Simulation summary

1. Sc [Fm-3m], Zn substituting for Sc, 1 in 27: PET-OMAD-S (machine-learned potential) substitution energy -0.24 eV
2. SnGe5N8 [R-3m], O substituting for N (next to 4 Ge), 1 in 16: PBE+rVV10L (remark: doubtful: it includes the strain energy of another functional's geometry) substitution energy -1.74 eV
3. SrTiO3 [P4/mmm, tetragonal], substitutional Bi impurity at the Ti site (BiTi), under -0.75% of biaxial strain in the (001) plane, 1 in 8: MACE-MPA-0+D3(BJ) (machine-learned potential) substitution energy 8.69 eV
4. NbW2Mo2 [I4mm]: DFT-PBE lattice constant a 3.192 Å, lattice constant c 16.04 Å
5. TaReS4 [Pm, monoclinic], two-dimensional crystal, 2 layers: HSEsol calculated band gap 1.40 eV
6. ordered Cd0.75Hg0.25S [Pm, monoclinic]: PW91 calculated band gap 0.59 eV
7. galena (PbS) [Fm-3m, cubic]: DFT-r2SCAN formation energy -0.69 eV per atom; vs measured: formation enthalpy = -100.4 kJ/mol (298 K)
8. Ge2As2Te5 [P-3m1, trigonal]: HSEsol calculated widest gap near the Fermi level 0.522 eV, calculated gap between filled and empty levels 0.522 eV
9. I-Cu2WS4 [I-42m, tetragonal], two-dimensional crystal, 4 layers: DFT (LDA) ionization energy 5.89 eV
10. AuCuSn2 [P3m1, trigonal]: AM05 (remark: doubtful) density of states within about 0.4 eV of the Fermi level 0.323 states/eV per atom
11. Pt3Ni5Si8 [Cm, monoclinic], neutral Si-on-Ni antisite defect (SiNi) (site 2 of 4), 32-atom cell, from the pure elements: DFT-r2SCAN (remark: doubtful: it includes the strain energy of another functional's geometry) formation energy 2.52 eV
12. CsCl-type LaZn: DFT-r2SCAN density of states within about 0.4 eV of the Fermi level 0.934 states/eV per atom
13. YNi2Si2(100) surface [I4/mmm, tetragonal], 5.9 Å film: DFT-PBEsol mean distance to the nearest neighbour 2.366 Å, distance between the film's outermost nuclei 4.155 Å, shortest distance between two atoms 2.188 Å
14. CoCuAl2 [Cmmm, orthorhombic], substitutional Li impurity at the Cu site (LiCu) (next to 6 Al and 4 Co), 1 in 9: DFT (LDA) lattice constant a 4.921 Å, lattice constant b 8.387 Å, lattice constant c 7.942 Å, mean distance from the doped site to its 10 nearest neighbours 2.430 Å, change in volume per atom 0.076 %
15. CsCl-type CoTi(110) surface, 8.4 Å film: DFT-PBE largest spin moment on one atom 0.636 μB
16. WSSe [R3m, rhombohedral], two-dimensional crystal, 3 layers: DFT (LDA) (remark: doubtful) electron affinity 5.28 eV
17. PdTa2S3Se3, Bi substituting for Se (site 1 of 3) in a sheet, 1 in 9: DFT (LDA) (remark: doubtful) work function 5.55 eV
18. delta-WN [P-6m2, hexagonal]: DFT-r2SCAN lattice constant a 2.860 Å, lattice constant c 2.894 Å; vs measured: a = 2.893, c = 2.826 Å (hexagonal, WC type (Bh), possibly oxygen-containing)
19. Cd3Mn2Te5 [Cm, monoclinic]: RPBE largest spin moment on one atom 4.258 μB
20. C15 ScIr2 [Fd-3m], Gd substituting for Sc, 1 in 8: DFT-PBEsol lattice constant a 7.355 Å, mean distance from the doped site to its 16 nearest neighbours 3.119 Å, change in volume per atom 1.061 %
21. Hf2SSe3 [C2/m]: PET-OMat-S+D3(BJ) (machine-learned potential) formation energy -1.43 eV per atom
22. MoS2, two-dimensional crystal: WC electron affinity 4.38 eV
23. MgZnAl4O8 [F-43m, cubic], neutral Li interstitial defect (Li_i), 28-atom cell, from the pure elements: DFT-PBE (remark: doubtful: it includes the strain energy of another functional's geometry) formation energy 3.62 eV
24. ZrSn3O8 [Immm, orthorhombic]: DFT-r2SCAN lattice constant a 6.447 Å, lattice constant b 6.771 Å, lattice constant c 6.802 Å